First-principles data

An O atom (bonded to 2 In, 1 Ga and 1 Zn; 2.74 Å from the defect) at an O vacancy (charge 0; the missing O was bonded to 2 In and 1 Ga; nearest metals In at 1.0 Å, In at 2.2 Å, Ga at 2.9 Å, Ga at 3.4 Å and Zn at 3.7 Å) in a-InGaZnO4 cooled at a rate of 270 × 10¹² K/s was studied in LAK on r2SCAN geometries (remark: such values missed their lab check; a learned potential made the glass; the structure isn't a minimum in HSE06), where its ¹⁷O QCC (C_Q) equals 2.82 MHz.